Calculated properties

crystal & space group & case & method & remark & result \\
\hline
N replacing O near the interface of an amorphous Al$_2$O$_3$ layer on amorphous InGa$_3$Zn$_2$O$_8$ & - & at a depth of 0.7 Å in amorphous Al$_2$O$_3$ from interface 1, 3-fold coordinated by Al & TASK & one site in one model; the glass itself may hold the carrier; includes a wider rearrangement of the stack; not converged with the cell's size; an unsure charge correction; the same calculation in HSE06 missed its lab check & thermodynamic transition level ε(+5/+4) relative to the valence band maximum of amorphous InGa$_3$Zn$_2$O$_8$ 0.50 eV; thermodynamic transition level ε(+4/+1) relative to the valence band maximum of amorphous InGa$_3$Zn$_2$O$_8$ 0.19 eV \\
SiH(NH$_2$)$_2$-H cluster modelling H-rich nitride or polysilazane, with its Si-H bond oxidized by H$_2$O$_2$ in aqueous solution & - & stepwise oxidation mechanism, 3 additional explicit waters, etchant concentration 1 mol/L & LC-ωPBE-D3(BJ)/SMD//B3LYP-D4 & this method missed its lab check; in ωB97M-V/SMD it lies below a neighboring minimum, so is no barrier from that side & ΔG‡ of TS2 (2 H transfers) measured from the separated reactants at 25 °C 39.8 kJ/mol \\
Al$_3$Sc & Pm$\bar{3}$m, #221 & freestanding 0.71 nm (111) film, 3 layers of atoms, upper face decorated with ordered chlorine adatoms (3.5 nm⁻²), J ∥ [10$\bar{1}$], T = 300 K & PBEsol on rescaled r²SCAN geometries & not checked against measurements; for the clean film: very sensitive to the Fermi level & ballistic conductance normalized to the clean-film value in the same crystallographic direction 1.05 \\
TaN & P-62m & Br migration by the interstitial mechanism, at rest Br takes a site of N and pushes that atom out & r²SCAN+rVV10 on rescaled r²SCAN geometries & not checked against measurements; the small cell strains the interstitial, raising its energy; the small cell strains the saddle, raising its energy; a lower path may have been missed & migration energy for three-dimensional diffusion excluding zero-point energy 4.93 eV; activation energy for three-dimensional migration including r2SCAN zero-point energy 4.92 eV \\
a single Ta adatom on Nb(100) & - & - & r²SCAN+rVV10 & this method missed its lab check on barriers & ΔE$_{hop}$, easy direction 0.803 eV \\
freestanding (001)-oriented film of θ-phase Al$_2$O$_3$ (C2/m, 6 cation layers thick) & - & 2×1 slab with H$_2$O adsorbed on both sides, 3 per 34 Å² on each, indexed to a 11.8 × 2.9 × 5.6 Å cell & one-shot HSE06 on r²SCAN+rVV10 orbitals and geometries & not checked against measurements; some molecules are loosely bound and turn easily; sensitive to the arrangement of H & ionisation potential shift relative to the clean slab (measured from the bulk valence band maximum, averaged over the two faces) -2.98 eV \\
Ti at the Σ9 (114)[1-10] symmetric tilt grain boundary in bcc W & - & substituting for W, 4.69 solute atoms per nm² & r²SCAN & - & closest Ti-W approach 2.72 Å; q$_{Bader}$(Ti solute) 1.39 e; dilation normal to the GB plane relative to the clean GB 0.02 Å \\
amorphous oxide of In and Ga in the atomic ratio 3:1 & - & O atom (of a hydroxyl; neighbours In at 2.15 Å (which has 5 O), In at 2.34 Å (6 O), In at 2.37 Å (6 O); H at 0.975 Å; 0.98 Å from the defect) at interstitial H (charge -1; as a hydroxyl; nearest metals In at 2.5 Å, In at 2.5 Å, In at 2.8 Å, In at 3.0 Å and In at 3.3 Å) & LAK ΔSCF on r²SCAN geometries & a learned potential made the glass; it may ionize in a larger cell; metals trap two of the electrons, and in HSE06 such forms are almost never as stable as charge +1; includes a lasting rearrangement of the glass; without the cell's charged background, about 0.2 eV higher per unit of positive charge & O 1s XPS binding energy shift vs. the mean over O atoms in the defect-free film 1.70 eV \\
gaseous Co(CO)2(NO)(py) & - & name: dicarbonyl(nitrosyl)(pyridine)cobalt & ωB97X-D3(BJ) & - & central atom–ligand distance d(Co–C) 1.839 Å; shortest Co–N bond length (central atom to ligand) 1.715 Å; maximum centre-to-ligand Co–N distance 2.088 Å; carbon–cobalt–carbon angle 104 degrees; smallest C–Co–N bond angle 100 degrees; ∠(C–Co–N)_max 119 degrees \\
diamond-structure Ge (Fd-3m) in which Be replaces 1.56% of the atoms (N_Be = 6.8×10²⁰ cm⁻³) & - & periodically doped with neutral impurities, r2SCAN cell parameters from before doping, excluding SOC, CB edge read at the L point & LAK on r²SCAN geometries & the same calculation in HSE06 missed its lab check & increase in the optical gap ΔE$_g$,opt 0.847 eV; hole optical effective mass 0.329 m₀; Drude plasma frequency 2.39 eV \\
hydroxylated hexagonal-phase La$_2$O$_3$ (0001) (OH coverage = 10.0 nm⁻²) & - & reaction O-TiCl3* + H2O → O-TiCl2(OH)* + HCl (co-reactant's ligand exchange; following O-H* + TiCl4 → O-TiCl3* + HCl; the grafted Ti is bonded to one O and two OH of the surface), slab model with a 1.20 nm² lateral cell & ωB97M-V//r²SCAN+rVV10 & not checked against measurements & reactant adsorption energy (negative if bound) -0.91 eV; reaction energy with both reactants and products at infinite separation 0.51 eV; pre-desorption reaction energy, from separated reactants to adsorbed products 0.01 eV; energy cost of desorbing the gaseous product from the surface 0.50 eV \\
AlH$_3$* + CuCl* → AlH$_3$Cl* + Cu* step on the (001) facet of the η2 phase of CuAl with Al/Cu termination, Miller indices referred to axes b < c < a & - & - & rev-vdW-DF2 & this method missed its lab check; a lower path, on which other bonds change too, may exist & activation energy E$_a$ (reference: reactants adsorbed separately) 0.77 eV \\
cubic Y2O3 & Ia-3 & Si on Y's site next to a vacancy of O, charge +2, spin 1/2, on the Y site with 6 O at a mean 2.28 Å, about C1 symmetry, nucleus: O with 1 Si at 1.68 Å and 3 Y at 2.46 to 2.76 Å, 2.46 Å from the atom with the most spin & r²SCAN on HSE06 geometries & in a test radical the isotropic part was over 25% off the all-electron value & isotropic hyperfine interaction with the oxygen-17 nucleus -14.6 MHz; axial component of the ¹⁷O hyperfine tensor, (A∥ − A$_{iso}$)/2 -2.59 MHz \\
surface reaction SiCl$_2$* → SiCl* + Cl* over Si-terminated Mo$_3$Si(110) with a preadsorbed Cl density of 4.4 per nm² & - & slab area 1.35 × 10⁻¹⁴ cm² per cell & optB88-vdW//rev-vdW-DF2 & the same calculation in rev-vdW-DF2 missed its lab check on clean surfaces' barriers & E$_{TS}$ − E$_{IS}$, with the adsorbed reactant as initial state 0.49 eV; reverse barrier referenced to the products adsorbed separately 0.53 eV; ΔE$_{TS}$ relative to the clean surface (gas-phase reference for both) -0.13 eV \\
argutite (GeO$_2$) & - & Tc$_{Ge}$, charge 0, spin 3/2, about D2h symmetry, nucleus: Tc with 6 O at 1.97 to 1.98 Å, part of the defect and with the most spin & DD-PBE0 on HSE06 geometries & not checked against measurements & eQV_zz/h for the technetium-99 nucleus -16.1 MHz \\
IrAl & Pm$\bar{3}$m, #221 & Bi diffusing by the vacancy mechanism, substituting for Al, as a complex with a vacant Al site & r²SCAN & - & net atomic charge of Bi from Bader analysis, lowest-energy state 0.78 e; magnetic moment of the bismuth atom in the minimum-energy configuration 0 μ_B; ΔV$_{rel}$ (ground state) 6.7 Å3; minimum Bi-Ir distance in the ground state 2.64 Å; minimum Bi-Al distance in the ground state 3.06 Å \\
4H-SiC & - & interstitial C neighboring vanadium substituting for Si, 4H, -1 charge state, an Si site coordinated by 4 C (1.88–1.89 Å) and an C site coordinated by 4 Si (1.89 Å) & r²SCAN & such values missed their lab check & Si 2p binding-energy shift from the defect-free crystal in the initial-state approximation (average of 3 atoms 3.3 Å from the defect center) -0.57 eV \\
NH$_3$-mediated Ge–Si bond hydrolysis in Ge(SiH$_3$)$_3$–SiH$_3$ (SiGe cluster model) in water & - & explicit solvation by 3 extra waters, 1 molar etchant, direct channel, not via an adduct & ωB97M-V/C-PCM//B3LYP-D4 & this method missed its lab check; ωB97M-V's barriers for Ge and SiGe are far above those from measured etch rates & Gibbs free energy of activation ΔG‡ at 25 °C for the greatest climb from the reactants or any previously reached minimum 189.5 kJ/mol; base-10 logarithm of the per-bond Eyring rate in s⁻¹ at 25 °C and an etchant concentration of 1 mol L⁻¹ -20.4 \\
C & Fd-3m & As on C's site next to Mg on C's site, charge 0, spin 1/2, about C3v symmetry, nucleus: C with 4 C at 1.49 to 1.55 Å, 4.84 Å from the atom with the most spin, mean of 3 alike & r²SCAN on HSE06 geometries & in a test radical the isotropic part was over 25% off the all-electron value & carbon-13 contact hyperfine coupling 5.48 MHz; anisotropic ¹³C HFC A$_{aniso}$ (A∥ = A$_{iso}$ + 2A_aniso) 0.93 MHz \\
bare Mo(110) surface & - & band of the bend of CH bonded to two C and Mo (mixed with the bend of CH bonded to two C and two Mo; the 3rd highest in wavenumber of 6 such; 2 modes per cell) at the reacting site after the step aniline → NHPh* + H* (aniline dissociates at a bond to H), computational cell 1.1 nm² in area & GGA-PBEsol & not checked against measurements; the product may have lower forms & IR band intensity per simulation cell (electric field along the surface normal) 0.1 km/mol \\
transition state for F diffusion into Si-terminated PtSi(011) & - & axes b < a < c, 1.3 F atoms/nm², between its most stable site up to 2.37 Å deep and that 2.37 to 4.73 Å deep & rev-vdW-DF2 & - & F vibrational frequency (lower of two transverse modes, frozen lattice) 172 cm-1; upper transverse-mode frequency of fluorine in the rigid-lattice approximation 575 cm-1 \\
SrO & Fm-3m & cleavage on the (110) plane, with a stepped cut in a cell of 5.16 × 7.30 Å & PBEsol on rescaled r²SCAN geometries & not checked against measurements & relaxed W$_{sep}$ (two-surface total, lowest-energy r2SCAN geometry found) 1.825 J/m2 \\
regular Si-Si bond site near the interface in model 3 of the SiO$_2$/Si(001) stack & - & 1.6 Å into the Si from interface 1, total charge 0, reaction: Si-Si + H2S → Si-SH + H-Si & HISS & one path at one site in one model; an end point may not be fully relaxed; more than one step, with one saddle converged; not checked against measurements & energy of the transition state with respect to the neutral site plus free H$_2$S 3.20 eV \\
LiF & Fm$\bar{3}$m, #225 & under [100] uniaxial tensile stress & r²SCAN & past the first instability in r2SCAN & d(Li–F) of the most stretched bond at tensile strain ε = 10% 2.194 Å; d(Li–F) of the most stretched bond at tensile strain ε = 12.5% 2.244 Å; d(Li–F) of the most stretched bond at tensile strain ε = 15% 2.294 Å; d(Li–F) of the most stretched bond at tensile strain ε = 17.5% 2.344 Å; d(Li–F) of the most stretched bond at tensile strain ε = 20% 2.394 Å; d(Li–F) of the most stretched bond at tensile strain ε = 22.5% 2.444 Å \\
reaction Al(dmap)I* → AlI* + dmap* on Al-terminated Ni2Al3(10-11) & - & dmap: 1-dimethylamino-2-propoxide & rev-vdW-DF2 & this method missed its lab check; DFT didn't follow the whole path & E$_{TS}$ − E$_{IS}$, with the adsorbed reactant as initial state 0.93 eV \\
beta-Si$_3$N$_4$ & - & Ag$_{i}$, charge 0, spin 1/2, about C3h symmetry, nucleus: N with 3 Si at 1.73 to 1.74 Å, 5.98 Å from the atom with the most spin, mean of 6 alike & r²SCAN on HSE06 geometries & - & ¹⁴N quadrupole coupling constant e²qQ/h -2.30 MHz; spin density integrated over the atom's Voronoi cell 0.002 electrons \\
bare CoSi2(111), ending in a Si-Co-Si trilayer & - & ordered monolayer of the phosphonic acid C8H19O3P (R-PO(OH)2 → RPO3H* + ½ H2, R = octyl), packing density 3.28 molecules/nm², 2 per supercell & rev-vdW-DF2 & this kind of calculation missed its lab check; includes a rearrangement of the surface & coating thickness t (highest atom of the surface before coating to highest atom of the monolayer, H ignored) 8.9 Å \\
wurtzite ZnO & - & nearest-neighbor Na$_{Zn}$–Cu$_{Zn}$ pair, charge 0, spin 1, about Cs symmetry, nucleus: O with 1 Cu at 1.93 Å and 3 Zn at 1.99 to 2.02 Å, 1.93 Å from the atom with the most spin & HSE & - & net p-electron spin within the atom's projector augmented-wave sphere 0.081 electrons \\
TaAs & I4$_1$md, #109 & freestanding 1.17 nm (001) film, 8 atomic planes, different top and bottom terminations (top: Ta), ordered array of 8.4 H adatoms per nm² on the upper surface, at 300 K, current flow in the better-conducting in-plane ⟨100⟩ direction & r²SCAN & not checked against measurements & ballistic Landauer conductance per width 6.63 G₀/nm; Sharvin conductance per unit cross section G$_{Sh}$/A 0.438 ×10¹⁵ S/m²; ratio of ballistic conductance per cross-sectional area to that of the bulk 10.7; σ/σ$_{bulk}$ in the constant relaxation time approximation with τ = τ$_{bulk}$ 8.51 \\
amorphous phase of In-Ga-Zn-O with 4:1:1 cation stoichiometry & - & O atom (bonded to 3 In; 2.78 Å from the defect) at an O vacancy (charge +2; the missing O was bonded to 2 In and 1 Ga; nearest metals In at 2.3 Å, Ga at 2.6 Å, In at 2.8 Å, Zn at 3.0 Å and In at 3.8 Å) & r²SCAN & not checked against measurements; a learned potential made the glass; without the cell's charged background, about 0.2 eV higher per unit of positive charge; with the core hole its sign may differ & initial-state O 1s core-level binding energy shift relative to the O average in the defect-free film 0.31 eV; defect-induced initial-state shift in the O 1s binding energy of the same atom 0.32 eV \\
gas-phase reaction Cu(Me-amd) + H → Cu(CH$_3$NC(CH$_2$)NCH$_3$) + H$_2$ & - & Me-amd: N,N'-dimethylacetamidinate & CCSD(T)//ωB97X-D3(BJ) & the same calculation in ωB97M-V missed its lab check on transition metals' reaction enthalpies & molar reaction enthalpy Δ$_r$H at T = 298 K -31.9 kJ/mol \\
aqueous cleavage of the Ge-Ge bond of Ge(OGeH3)2(GeH3)-GeH3 (a cluster model of germanium under its native oxide) by F⁻ & - & explicit solvation by 3 extra waters, 1 molar etchant, direct channel, not via an adduct & PBE0-D3(BJ)/SMD//B3LYP-D4 & this method missed its lab check; no saddle was found, so a constrained structure stands in for it & Gibbs free energy of the first transition state (Ge-F bond formation and Ge-Ge bond cleavage) relative to the separated reactants at 25 °C 118.6 kJ/mol \\